First-principles data

O2Y (P-1) by DFT-PBEsol (remark: without LO-TO splitting) => highest-frequency Γ mode without LO–TO splitting 1015 cm-1
ordered Cd0.25Hg0.75Se (R3m), under an applied pressure of 0.5 GPa by PET-MAD-S 1.6 (machine-learned potential) (remark: without LO-TO splitting) => highest-frequency Γ mode without LO–TO splitting 185 cm-1
Ge2TaTi3 (P-3m1) by PET-MAD-S 1.6 (machine-learned potential) (remark: without LO-TO splitting) => highest-frequency Γ mode without LO–TO splitting 305 cm-1
BiGa2SbSe4Te2 (Cm), in the In2BiSbSe4Te2 lattice by rVV10 (remark: without LO-TO splitting) => highest-frequency Γ mode without LO–TO splitting 213 cm-1
β-B2O3 (Cmc21) by r2SCAN+D3(BJ) (remark: without LO-TO splitting) => highest-frequency Γ mode without LO–TO splitting 1262 cm-1
K2AlO2F (P-3m1) by DFT-HSE06 (remark: without LO-TO splitting) => highest-frequency Γ mode without LO–TO splitting 679 cm-1
AlCd2NaS4 (I-42m) by DFT-HSE06 (remark: without LO-TO splitting) => highest-frequency Γ mode without LO–TO splitting 440 cm-1
Al4MoNb7 (I4/mmm) by DFT-HSE06 (remark: without LO-TO splitting) => highest-frequency Γ mode without LO–TO splitting 330 cm-1
HfTiMoZn (F-43m) by PET-OMat-S (machine-learned potential) (remark: without LO-TO splitting) => highest-frequency Γ mode without LO–TO splitting 209 cm-1
CCuN (P6mm) by r2SCAN+D3(BJ) (remark: without LO-TO splitting) => highest-frequency Γ mode without LO–TO splitting 2291 cm-1
NaAsS2 (C2/c) by DFT-r2SCAN (remark: without LO-TO splitting) => highest-frequency Γ mode without LO–TO splitting 371 cm-1
HfNiZn2 (F-43m) by DFT-PBEsol (remark: without LO-TO splitting) => highest-frequency Γ mode without LO–TO splitting 208 cm-1
AuSn (P21/m) by PET-OMat-S (machine-learned potential) (remark: without LO-TO splitting) => highest-frequency Γ mode without LO–TO splitting 132 cm-1
ordered In0.8Ga0.2P0.6Sb0.4 (R3m), +1.6% biaxial strain parallel to (11-20), zero out-of-plane strain by PET-OMAD-S (machine-learned potential) (remark: without LO-TO splitting) => highest-frequency Γ mode without LO–TO splitting 300 cm-1
MgNi2P2 (I4/mmm) by DFT-PBEsol (remark: without LO-TO splitting) => highest-frequency Γ mode without LO–TO splitting 490 cm-1
ordered Mg0.25Cd0.25Zn0.5 (I4/mmm) by BEEF-vdW (remark: without LO-TO splitting) => highest-frequency Γ mode without LO–TO splitting 201 cm-1